1. cubic MgScCu4 (F-43m), uniaxial strain ε = +1% along [111]: GGA-PBEsol average volume per atom 14 A^3/atom